First-principles data

With PBEsol+DMFT, we obtain for Ni3In (Pm-3m) a maximum long-time d-shell magnetic moment in the paramagnetic phase of 0.198 Bohr magnetons and a max. d-shell μ_inst of 1.000 Bohr magnetons.

Calculations on C15 TaCr2 with PBEsol+DMFT yield a maximum long-time d-shell magnetic moment in the paramagnetic phase of 0.200 Bohr magnetons and a max. d-shell μ_inst of 1.972 Bohr magnetons.

Calculations on CaRuO3 (Pnma) with PBEsol+DMFT yield a maximum long-time d-shell magnetic moment in the paramagnetic phase of 1.270 Bohr magnetons, a max. d-shell μ_inst of 1.884 Bohr magnetons and a quasiparticle mass enhancement factor m*/mb of 2.806.

With PBEsol+DMFT, we obtain for Ta2NbWIr (Fmm2) a maximum long-time d-shell magnetic moment in the paramagnetic phase of 0.000 Bohr magnetons, a max. d-shell μ_inst of 1.705 Bohr magnetons and a quasiparticle mass enhancement factor m*/mb of 1.014.

Calculations on Ca2Co4Ge3P (P4mm) with PBEsol+DMFT yield a maximum long-time d-shell magnetic moment in the paramagnetic phase of 0.273 Bohr magnetons and a max. d-shell μ_inst of 1.394 Bohr magnetons.

With PBEsol+DMFT, we obtain for a (10-10) surface slab of Ti3In (approximately 10 Å thick, with Al on the outermost In sites) a maximum long-time d-shell magnetic moment in the paramagnetic phase of 0.631 Bohr magnetons, a max. d-shell μ_inst of 1.794 Bohr magnetons and a quasiparticle mass enhancement factor m*/mb of 1.370.

With PBEsol+DMFT, we obtain for CuAsO4 (I-4) a maximum long-time d-shell magnetic moment in the paramagnetic phase of 0.010 Bohr magnetons and a max. d-shell μ_inst of 0.827 Bohr magnetons.

Calculations on a Co_Si center in chalcopyrite ZnSiAs2 (1 in every 10 substituted) with PBEsol+DMFT yield a maximum long-time d-shell magnetic moment in the paramagnetic phase of 0.848 Bohr magnetons and a max. d-shell μ_inst of 1.619 Bohr magnetons.

Calculations on Cr substituting for V in Cs2KVCl6 (Fm-3m) (1 in 4) with PBEsol+DMFT yield a maximum long-time d-shell magnetic moment in the paramagnetic phase of 3.016 Bohr magnetons and a max. d-shell μ_inst of 3.167 Bohr magnetons.

Calculations on a Cu_Ni center in ScMnNi4 (F-43m) (1 in every 16 substituted) with PBEsol+DMFT yield a maximum long-time d-shell magnetic moment in the paramagnetic phase of 3.784 Bohr magnetons and a max. d-shell μ_inst of 3.891 Bohr magnetons.

With PBEsol+DMFT, we obtain for Mn2CoS3O3 (Cm) a maximum long-time d-shell magnetic moment in the paramagnetic phase of 3.119 Bohr magnetons and a max. d-shell μ_inst of 3.357 Bohr magnetons.

Calculations on a Li_Si center in C40 CrSi2 (1 in every 18 substituted) with PBEsol+DMFT yield a maximum long-time d-shell magnetic moment in the paramagnetic phase of 0.341 Bohr magnetons and a max. d-shell μ_inst of 1.877 Bohr magnetons.

Calculations on Ca4Mg2CoRh3 (C2) with PBEsol+DMFT yield a maximum long-time d-shell magnetic moment in the paramagnetic phase of 1.000 Bohr magnetons, a max. d-shell μ_inst of 1.495 Bohr magnetons and a quasiparticle mass enhancement factor m*/mb of 1.982.

Calculations on CoNi3Al4 (P4/mmm) with PBEsol+DMFT yield a maximum long-time d-shell magnetic moment in the paramagnetic phase of 0.331 Bohr magnetons and a max. d-shell μ_inst of 1.324 Bohr magnetons.

Calculations on an Al_Ge center (site 1 of 2) in Mn3Fe3Ge2 (P-6m2) (1 in every 6 substituted) with PBEsol+DMFT yield a maximum long-time d-shell magnetic moment in the paramagnetic phase of 2.730 Bohr magnetons and a max. d-shell μ_inst of 3.139 Bohr magnetons.

Calculations on NiSe (P4_2/mnm) with PBEsol+DMFT yield a maximum long-time d-shell magnetic moment in the paramagnetic phase of 0.120 Bohr magnetons, a max. d-shell μ_inst of 1.078 Bohr magnetons and a quasiparticle mass enhancement factor m*/mb of 1.418.